Relaxed structures from a DFT study of the gas-phase protolysis YCl3 + HI → YCl2I + HCl

They can include metastable forms and fragments. Learned potentials proposed many of the starting structures.

The products' complex (3 Cl, 1 H, 1 I and 1 Y atoms, singlet), relaxed in ωB97X-D3(BJ):
6
pbc="F F F"
Y -0.139 -0.395 0.654
Cl 1.301 1.265 -1.015
Cl -0.722 0.935 2.601
Cl 1.26 -2.349 1.009
I -1.93 -0.419 -1.527
H 0.229 0.963 -1.722

The reactants' complex (3 Cl, 1 H, 1 I and 1 Y atoms, singlet), relaxed in ωB97X-D3(BJ):
6
pbc="F F F"
Y 0.665 0.123 -0.623
Cl 0.753 2.008 0.95
Cl 2.266 -1.707 -0.398
Cl -0.407 0.426 -2.797
I -1.673 -1.07 0.952
H -1.603 0.22 1.916
